Computed values

compound	symmetry	case	functional	remark	result
a-InGaZnO4 model prepared by cooling at 3 K/ps	-	O atom (bonded to 2 Ga and 1 Zn; 3.77 Å from the defect) at interstitial H (charge -1; as a hydroxyl; nearest metals Zn at 2.5 Å, In at 2.6 Å, In at 2.7 Å, In at 2.7 Å and In at 2.7 Å)	LAK on r2SCAN geometries	such values missed their lab check; a learned potential made the glass; metals trap two of the electrons, and in HSE06 such forms are almost never as stable as charge +1; includes a lasting rearrangement of the glass	quadrupole coupling C_Q of ¹⁷O 3.68 MHz
zinc-blende CdS	F-43m	Bi on the S site	DD-RSH-CAM	spin-orbit coupling matters here, and is left out; an unsure finite-size correction; this method missed its lab check	transition level above valence band (+5/+3) 0.42 eV; transition level below conduction band (+5/+3) 2.26 eV
diffusion of oxygen along the Σ3 (111)[1-10] symmetrical tilt grain boundary in body-centered cubic tantalum	-	-	DFT (r2SCAN)	this method missed its lab check	activation energy including any defect formation (along [1-10]) 1.96 eV; activation energy including any defect formation (along [11-2]) 1.96 eV; activation energy in the easiest direction minus the bulk's 0.89 eV; activation energy in the easiest direction minus the bulk's, plus the segregation energy 0.30 eV
Re	P63/mmc	freestanding 2.9-nm-thick (0001)-oriented thin film, thickness of 13 atomic planes	PBEsol on rescaled r2SCAN geometries	a lower magnetic state may have been missed	density of states at the Fermi level 0.748 states/(eV atom)
ordered Mg0.75Cd0.25Te	P-43m	Ag interstitial defect, chemically ordered alloy	G0W0@r2SCAN + r2SCAN+rVV10 relaxation energies	a lower state may be missing; the guest may have taken a host atom's site; spin-orbit coupling matters here, and is left out; less sure for a partly filled d or f shell; the host's gap may be too narrow; not converged with the cell's size; not checked against measurements	transition level above valence band (+1/-1) 2.78 eV
(-111) surface of monoclinic HfO2, originally clean, then dosed with 0.8 HCl per nm²	-	recoil ejection of HfCl from the surface, 22.91 eV recoil along the outward surface normal applied to HfCl as a unit, bridging ligands included, 6 Hf-O and 2 Cl-Hf surface bonds, Hf 1.82 Å beneath the topmost atom, 1.31 nm² supercell, T = 0 K, single MD trajectory	r2SCAN molecular dynamics	-	gain in potential energy (at 11.8 fs) 2.03 eV; gain in potential energy (at 23.8 fs) 4.57 eV; gain in potential energy (at 37.3 fs) 6.70 eV; gain in potential energy (at 52.3 fs) 8.83 eV; gain in potential energy (at 68.8 fs) 9.99 eV; gain in potential energy (at 88.3 fs) 11.69 eV
β-Si3N4(0001) slab whose surface carries 6.0 F atoms and 6.0 NH species per nm²	-	ligand transfer F* + SiHCl(CH3)2 → Cl* + SiHF(CH3)2, which hands Cl to a top Si atom (originally bonded to 3 N and 1 F), in-plane supercell area: 1.50 nm2	RPBE//r2SCAN+rVV10	r2SCAN+rVV10 missed its lab check on barriers	activation barrier (from the adsorbed state) 2.61 eV; transition-state energy (relative to the separated reactants) 2.93 eV; reverse barrier (from the adsorbed products) 2.34 eV; overall barrier (largest rise from any state to a later one, desorption included) 2.93 eV
unsupported 6-cation-layer slab model of the rutile (P42/mnm) TiO2 (110) surface	-	2×1, bare, 2 Dy for Ti and 1 O vacancy per cell (38 Å²), dopants in the cation layer just beneath the outermost one	one-shot HSE06 on r2SCAN+rVV10 orbitals and geometries	not checked against measurements	solution energy (taking up bixbyite Dy2O3 and giving off rutile TiO2) 0.440 eV per Dy
rutile MgF2	-	Nb on the Mg site, chemical potentials referenced to the elemental phases	r2SCAN with HSE06 band edges	not checked against measurements	formation energy with Fermi level in mid gap 3.46 eV; most stable charge with Fermi level in mid gap 1 e
the reaction Si2Cl6* → SiCl2SiCl3* + Cl* on Si-terminated C54-TiSi2(111) precovered with 3.7 CH3CH(CH3)O per nm²	-	1.36 nm² cell	rev-vdW-DF2	the surface itself rearranges; the barrier may be too low, as DFT didn't follow the whole path	Si-Cl distance in the transition state (breaking bond) 2.73 Å; magnitude of the transition state's imaginary frequency (rigid slab) 114 cm-1; net Bader charge on the adsorbate in the transition state -0.79 e; zero-point correction to the forward barrier -0.05 eV
zinc-blende CdTe	F-43m	Cl on Te's site next to a vacancy of Cd, in its lowest form at each charge	DD-r2SCAN	not checked against measurements	relaxation volume (charge -1, Fermi level at the valence band top) -30.2 Å³; relaxation volume (charge -1, Fermi level at the conduction band bottom) -43.6 Å³; slope of the formation energy with tensile biaxial strain in the (001) plane (charge -1, Fermi level at the valence band top) 52 meV/%; slope of the formation energy with tensile strain under uniaxial stress along [110] (charge -1, Fermi level at the valence band top, minimum over orientations) 18 meV/%; slope of the formation energy with tensile strain under uniaxial stress along [110] (charge -1, Fermi level at the valence band top, maximum over orientations) 34 meV/%
cubic BAs	F-43m	defect pair of C on the As site and a H interstitial defect, charge 0, C3v symmetry, local vibrational mode: the 9th highest of 9, degenerate, in a phonon gap	DFT (r2SCAN)	its lab check passed, but had no case like this	isotope shift of the harmonic wavenumber (¹³C in place of ¹²C at the defect's C) -5.3 cm-1; isotope shift of the harmonic wavenumber (¹⁰B in place of ¹¹B at a B 1.42 Å from the defect's H) 10.1 cm-1
gas-phase NH3 activation by CoH(PF3)3 through oxidative addition to yield CoH2(NH2)(PF3)3	-	-	ωB97X-D3(BJ)	-	activation entropy at 298 K and 1 bar (from separated reactants, quintet path) -122.1 J/(mol K); zero-point contribution to the activation enthalpy (from separated reactants, quintet path) -16.7 kJ/mol
Nb4N3	I4/mmm	interstitial Na (Na_i) diffusion	DFT (r2SCAN)	-	Bader charge of Na (in the lowest state) 0.65 e; magnetic moment of Na (in the lowest state) 0 μB; relaxation volume (in the lowest state) 13.5 Å³; shortest Na-Nb distance (in the lowest state) 2.26 Å; shortest Na-N distance (in the lowest state) 2.34 Å
amorphous indium gallium oxide with an atomic In:Ga ratio of 2:1	-	In atom (neighbours O at 2.16, 2.19, 2.24, 2.24 and 2.29 Å; H at 1.89 Å; nearest metal In at 3.29 Å; 1.89 Å from the defect) at an O vacancy holding one H (charge +1; as H on metal; the missing O was bonded to 4 In; nearest metals In at 2.0 Å, In at 2.2 Å, In at 2.3 Å, In at 2.6 Å and In at 3.6 Å)	DFT (r2SCAN)	not checked against measurements; a learned potential made the glass; without the cell's charged background, about 0.2 eV higher per unit of positive charge; with the core hole its sign may differ	initial-state In 1s binding-energy shift (relative to its element's mean in the defect-free film) 0.33 eV; initial-state In 1s binding-energy shift (relative to the same atom without the defect) 0.26 eV
ScAl	Pm-3m	Mn migration by the vacancy mechanism, on Sc's site, paired with a vacancy of Sc, rich limits set by the pure elements or spontaneous vacancies, ignoring other compounds	PBEsol on r2SCAN geometries	the same calculation in r2SCAN missed its lab check; the whole cell distorts, so it may depend on the cell's size; an upper bound; diffusion in real samples may be far faster	activation energy of diffusion with equilibrium vacancies (Sc-rich) 2.86 eV; activation energy of diffusion with equilibrium vacancies (Al-rich) 1.92 eV